Formula; Space group; System; Theory; Atomic volume [Å^3/atom]
Zn2Bi; P6/mmm, #191; -; SevenNet-0 (machine-learned potential); 22
Ag4Bi; Ccce, #68; under 0.5 GPa pressure; r2SCAN; 21